HSE06 ΔSCF on r2SCAN geometries run on amorphous multicomponent oxide with In, Ga and Zn cations in a mole ratio of 1:1:4, random atom, in the absence of defects (remark: not checked against measurements; a learned potential made the glass) finished: O 1s XPS binding energy shift from the oxygen average of the defect-free film, mean of the 6 sites coordinated to 1 Ga and 2 Zn = -0.10 eV, O 1s XPS binding energy shift from the oxygen average of the defect-free film, mean of the 4 sites coordinated to 1 Ga and 3 Zn = 0.13 eV, O 1s core-level shift (CLS) averaged over the 4 sites with 1 In, 1 Ga and 1 Zn as bonded neighbours, referenced to the mean O binding energy in the defect-free film = -0.11 eV, O 1s XPS binding energy shift from the oxygen average of the defect-free film, mean of the 4 sites coordinated to 1 In and 3 Zn = -0.03 eV, average O 1s chemical shift for oxygen bonded to 4 Zn (4 sites, relative to the mean oxygen binding energy in the defect-free film) = -0.25 eV, Zn 2p core-level shift (CLS) averaged over 8 sites and referenced to the mean Zn binding energy in the defect-free film = 0.03 eV
LAK ΔSCF on r2SCAN geometries run on a-InGaZnO4, O atom (neighbours In at 2.11 Å (which has 5 O), In at 2.12 Å (5 O), In at 2.13 Å (5 O); 2.81 Å from the defect) at an O vacancy (charge 0; the missing O was bonded to 1 In, 1 Ga and 1 Zn; nearest metals Ga at 1.7 Å, Zn at 1.8 Å, In at 2.4 Å, Zn at 3.2 Å and In at 3.4 Å) (remark: not checked against measurements; a learned potential made the glass) finished: O 1s core-level shift (CLS) from the mean O binding energy in the pristine film = -0.14 eV
r2SCAN ΔSCF run on amorphous multicomponent oxide with In, Ga and Zn cations in a mole ratio of 3:1:1, O atom (neighbours Ga at 1.86 Å (which has 4 O), In at 2.09 Å (5 O), In at 2.17 Å (6 O), In at 2.60 Å (6 O)), defect-free quenched configuration #3 (remark: not checked against measurements; a learned potential made the glass) finished: O 1s core-level shift (CLS) from the mean O binding energy in the pristine film = 0.09 eV
PBEsol ΔSCF on r2SCAN+rVV10 geometries run on bare Ge(100), with buckled dimers (p(2×2)), O atom (bonded to 2 Ge of the surface) of reacted N2O (split into N2 (with no bond to the surface) and O (on Ge)), coverage 0.78 per nm² (remark: not checked against measurements; other products may be lower) finished: O 1s core-level shift with respect to N-bound O in gaseous N2O = -6.95 eV